Calculations on O on N's site next to a vacancy of B in BN in F-43m (charge -1, spin 1/2, about Cs symmetry, nucleus: B with 4 N at 1.52 to 1.59 Å, 1.52 Å from the atom with the most spin, mean of 2 alike) with r2SCAN on HSE06 geometries yield a boron-11 quadrupole coupling constant (QCC) of -0.54 MHz and a Voronoi atomic spin population ρ of -0.006 electrons.

With r2SCAN on HSE06 geometries, we obtain for the Ti-B pair (Ti$_{\mathrm{Si}}$–B$_{\mathrm{Si}}$) in β-trisilicon tetranitride in P6$_{3}$/m (charge 0, spin 1/2, about Cs symmetry, nucleus: B with 4 N at 1.57 to 1.63 Å, part of the defect, 1.63 Å from the atom with the most spin) a boron-11 quadrupole coupling constant (QCC) of -0.55 MHz and a Voronoi atomic spin population ρ of -0.013 electrons.

With r2SCAN on HSE06 geometries, we obtain for the B-B pair (B$_{\mathrm{C}}$–B$_{\mathrm{C}}$) in zinc-blende carborundum (3C polytype, charge +1, spin 1/2, about Cs symmetry, nucleus: B with 4 Si at 1.94 to 2.14 Å, part of the defect and with the most spin, mean of 2 alike) (remark: probably depends on the cell's size) a boron-11 quadrupole coupling constant (QCC) of 2.76 MHz and a Voronoi atomic spin population ρ of 0.102 electrons.